Simulation summary

With r2SCAN+rVV10, we obtain for BrCl<sub>3</sub>CuGa in No. 1 an average volume per atom of 24.7 A^3/atom.
With r2SCAN+U, we obtain for Cl<sub>6</sub>CrLiNa in No. 149 a spontaneous magnetization of 0.12 T and a spin polarization at E<sub>F</sub> of 100 %.
Calculations on YHfRhIr in F-43m with r²SCAN yield an Ir 5d electron count per atom (filled states) of 8.0 and an occupied Ir 5d band centre relative to E<sub>F</sub> of -3.29 eV.
With r2SCAN+U, we obtain for Ba<sub>6</sub>Fe<sub>4</sub>O<sub>15</sub>Y<sub>2</sub> in No. 13 a m<sub>h</sub>* along c of 7.9 mₑ.
Calculations on CePPd in No. 194 with r²SCAN yield a zz component of the P electric-field-gradient tensor in its principal axis system of -3.55 ×10²¹ V/m² and a P-site field-gradient asymmetry parameter of 0.00.
With r²SCAN, we obtain for Hf2Ti2C3 in C2/m an absolute value of the nuclear quadrupole coupling constant of titanium of 35.1 MHz and a position of the highest-frequency peak in the titanium NQR spectrum of 7.41 MHz.
With r²SCAN, we obtain for CuZnAl2 in R-3m a mean Bader basin volume V<sub>Bader</sub> of Cu of 18.4 Å^3, a mean Bader basin volume V<sub>Bader</sub> of Zn of 17.3 Å^3 and a mean Bader basin volume V<sub>Bader</sub> of Al of 10.8 Å^3.
With HSE06, we obtain for Cs2IrBr2F4 in I4/mmm a magnitude of the largest Ir magnetic moment within atomic spheres of 0.55 μ_B.
Calculations on Br<sub>2</sub>CsF<sub>2</sub>K in No. 107 with r2SCAN+rVV10 yield an energy spacing of the two uppermost valence bands of 0.06 eV.
With HSE06, we obtain for Cl<sub>6</sub>ErPbTl in No. 163 (remark: 4f levels left out) a calculated bandgap energy of 4.98 eV.
With r2SCAN+rVV10, we obtain for ScPSe2S2 in P-1 a heat of formation of -0.98 eV per atom.
With r2SCAN+rVV10 shifted to the HSE06 gap, we obtain for Se<sub>3</sub>SnZr in No. 62 a refractive index in the long-wavelength limit of 3.17, a high-frequency dielectric constant of 10.1, a real part of the complex refractive index at 589 nm of 3.96, a static electronic birefringence of 0.145, an optical anisotropy Δn (589 nm) of 0.614 and a direct optical absorption onset E<sub>onset</sub> at 1 μm⁻¹ of 1.40 eV.